Computed values

| formula | symmetry | method | remark | Debye temperature ΘD from the average sound velocity [K] |
|---|---|---|---|---|
| CdZn5S3O3 | P3m1, no. 156 | SevenNet-0 (machine-learned potential) | - | 287.7 |
| In3PAsSb | Imm2, no. 44 | PBEsol | doubtful | 226.1 |
| Mg6TeSeO12 | R-3, no. 148 | PBEsol | - | 632.7 |
| Si5Ge3 | P-43m, no. 215 | PBE | - | 483.9 |
| Ba2TaSnO6 | Fm-3m, no. 225 | MACE-MPA-0 (machine-learned potential) | - | 388.0 |
| AlGaN2 | Cm, no. 8 | PBE | - | 724.8 |
| CsTlPb2Br6 | Pmn2_1, no. 31 | PET-OMAD-S (machine-learned potential) | - | 111.0 |
| MgZnSiGeO6 | R3, no. 146 | MACE-MPA-0 (machine-learned potential) | - | 643.6 |
| GaIn2B5N8 | Pm, no. 6 | PBEsol | - | 597.9 |
| Li8SiGeO8 | Amm2, no. 38 | SevenNet-0+D3(BJ) (machine-learned potential) | - | 650.2 |
| Ta3Nb3C5N | C2 | PET-OMat-S (machine-learned potential) | - | 527.0 |
| Zr4CN3 | Pm-3m, no. 221 | r2SCAN | - | 695.6 |
| In2Ga3Sb5 | Imm2, no. 44 | PBEsol | - | 225.5 |
| CsKCd2Cl6 | Fm-3m | PBEsol | - | 225.2 |
| HfMoN2 | P-6m2, no. 187 | PBEsol | - | 610.9 |
| InSb2Ga6Al3P12 | C2, no. 5 | PET-OMAD-S (machine-learned potential) | - | 315.7 |
| KRbMn2F6 | Fm-3m, no. 225 | PBE | not the ground state; doubtful | 360.8 |
| BaSrHf2O6 | Amm2, no. 38 | r²SCAN+D3(BJ) | doubtful | 496.8 |
| SrTeO3 | P21/m | SevenNet-0+D3(BJ) (machine-learned potential) | - | 256.3 |
| Zr2SnGeO8 | I-42m | r2SCAN | - | 517.6 |
| Li4Br3Cl | Pm-3m, no. 221 | PET-MAD-S 1.6 (machine-learned potential) | - | 299.9 |
| K4NiPdAs4 | C2/m, no. 12 | r2SCAN | - | 205.6 |
| In2Te5 | I4/m, no. 87 | PBEsol | - | 160.3 |
| ZnCdO2 | P4/mmm, no. 123 | optB88-vdW | - | 418.6 |
| Nb6AlIn | Pm-3 | SevenNet-0 (machine-learned potential) | - | 315.2 |
| InGaSe2 | P2/m, no. 10 | SevenNet-l3i5 (machine-learned potential) | - | 213.0 |
| SiGeC2 | P-4m2, no. 115 | PBE | - | 876.5 |
| MgZnO2 | P4/mmm | MACE-MPA-0 (machine-learned potential) | - | 638.7 |
| Al3GaP4 | Pm, no. 6 | GFN1-xTB (tight binding) | - | 442.0 |
| Sn3SiO8 | P2/m, no. 10 | PBE | - | 577.0 |
| Pb4Se3S | Pm-3m, no. 221 | WC | - | 212.8 |
| Ba2SrZr2SnO9 | Cmmm, no. 65 | MACE-MPA-0 (machine-learned potential) | - | 468.4 |